Formula & Case & Method & Remark & Residual energy change ΔE (relaxed slab and departed species at rest minus unperturbed slab and free projectile) [eV] \\
\hline
adsorbate-free buckled-dimer Si(100)-p(2×2) surface & one impact of a neutral 50 eV Ar atom, incidence: normal, aim offset: 0.1 Å from the highest Si, impact parameters: 0.10 Å (Si, top) and 1.82 Å (Si, 1.4 Å below top), slab: 0 K & r2SCAN & not checked against measurements; a longer run might end differently; one trajectory, not a mean & 5.28 \\